Simulation summary

crystal & method & remark & optical dielectric constant & static dielectric constant ε$_{0}$ \\
\hline
a-Sn$_{13}$As$_{16}$Se$_{71}$ (at.%) & r2SCAN+rVV10 & a learned potential made the glass & 8.41 & 12.7 \\
a-O$_{66.67}$Hf$_{33.33}$ & r2SCAN+rVV10 & a learned potential made the glass & 4.40 & 19.2 \\
a-HfO$_{2}$–ZrO$_{2}$–Ta$_{2}$O$_{5}$–Al$_{2}$O$_{3}$ (53.7 mol% HfO$_{2}$, 32 mol% ZrO$_{2}$, 7.4 mol% Ta$_{2}$O$_{5}$, 6.9 mol% Al$_{2}$O$_{3}$) & r2SCAN+rVV10 & a learned potential made the glass & 4.33 & 19.9 \\
amorphous Si83Zr17 oxide & r2SCAN+rVV10 & a learned potential made the glass & 2.43 & 5.20 \\
a-SiO$_{2}$–La$_{2}$O$_{3}$–HfO$_{2}$ (62.4 mol% SiO$_{2}$, 17.6 mol% La$_{2}$O$_{3}$, 20 mol% HfO$_{2}$) & r2SCAN+rVV10 & a learned potential made the glass & 3.11 & 12.2 \\
a-Y$_{2}$O$_{3}$–HfO$_{2}$ (86.9 mol% Y$_{2}$O$_{3}$, 13.1 mol% HfO$_{2}$) & r2SCAN+rVV10 & a learned potential made the glass & 3.98 & 21.1 \\
a-SiO$_{2}$–Li$_{2}$O–Y$_{2}$O$_{3}$ (71 mol% SiO$_{2}$, 21.3 mol% Li$_{2}$O, 7.7 mol% Y$_{2}$O$_{3}$) & r2SCAN+rVV10 & a learned potential made the glass & 2.54 & 7.34 \\
a-As$_{37}$Se$_{63}$ (at.%) & r2SCAN+rVV10 & a learned potential made the glass & 8.15 & 11.2 \\
amorphous Zr oxynitride with 50% N & r2SCAN+rVV10 & a learned potential made the glass & 6.58 & 30.7 \\
a-Al$_{2}$O$_{3}$–B$_{2}$O$_{3}$ (54 mol% Al$_{2}$O$_{3}$, 46 mol% B$_{2}$O$_{3}$) & r2SCAN+rVV10 & a learned potential made the glass & 2.52 & 6.51 \\
a-Si$_{0.61}$Al$_{0.27}$B$_{0.12}$O$_{1.45}$N$_{0.24}$ & r2SCAN+rVV10 & a learned potential made the glass & 2.45 & 4.88 \\
a-B$_{37}$C$_{8}$H$_{30}$N$_{25}$ (ρ = 2.038 g/cm³) & r2SCAN+rVV10 & a learned potential made the glass & 4.42 & 6.76 \\
a-Ge$_{12}$As$_{23}$Sb$_{25}$Se$_{40}$ (at.%) & r2SCAN+rVV10 & a learned potential made the glass & 11.5 & 19.9 \\
a-HfO$_{2}$–BaO–Al$_{2}$O$_{3}$ (82.7 mol% HfO$_{2}$, 12.6 mol% BaO, 4.7 mol% Al$_{2}$O$_{3}$) & r2SCAN+rVV10 & a learned potential made the glass & 4.01 & 17.3 \\
a-ZnO–SiO$_{2}$ (78 mol% ZnO, 22 mol% SiO$_{2}$) & r2SCAN+rVV10 & a learned potential made the glass & 3.45 & 11.5 \\
amorphous La56Al33Zr11 oxide & r2SCAN+rVV10 & a learned potential made the glass & 3.82 & 20.6 \\
a-B$_{2}$O$_{3}$–GeO$_{2}$–SiO$_{2}$ (28.2 mol% B$_{2}$O$_{3}$, 46.2 mol% GeO$_{2}$, 25.6 mol% SiO$_{2}$) & r2SCAN+rVV10 & a learned potential made the glass & 2.30 & 4.25 \\
a-SiO$_{2}$–HfO$_{2}$–PbO (57 mol% SiO$_{2}$, 29 mol% HfO$_{2}$, 14 mol% PbO) & r2SCAN+rVV10 & a learned potential made the glass & 3.03 & 9.21 \\
amorphous Hf67Si28Al5 oxynitride with 50% N & r2SCAN+rVV10 & a learned potential made the glass & 5.02 & 17.7 \\
a-SiO$_{2}$–TiO$_{2}$–Nb$_{2}$O$_{5}$ (45.9 mol% SiO$_{2}$, 36.5 mol% TiO$_{2}$, 17.6 mol% Nb$_{2}$O$_{5}$) & r2SCAN+rVV10 & a learned potential made the glass & 3.48 & 11.6 \\
a-Bi$_{2}$O$_{3}$–Al$_{2}$O$_{3}$–TeO$_{2}$ (40.4 mol% Bi$_{2}$O$_{3}$, 35.1 mol% Al$_{2}$O$_{3}$, 24.6 mol% TeO$_{2}$) & r2SCAN+rVV10 & a learned potential made the glass & 4.27 & 19.8 \\
amorphous Ta58Zr42 oxide & r2SCAN+rVV10 & a learned potential made the glass & 4.54 & 22.3 \\
amorphous Ti70Si15Ge9La6 oxide & r2SCAN+rVV10 & a learned potential made the glass & 4.51 & 21.0 \\
amorphous Si72Ti16Al12 oxide & r2SCAN+rVV10 & a learned potential made the glass & 2.48 & 5.31 \\